Calculated properties

We ran r2SCAN on Ra2EuWO6 (Fm-3m) and found that its L* value is 39, its CIELAB a* is -2, its colour coordinate b* is -7 and its C* is 7.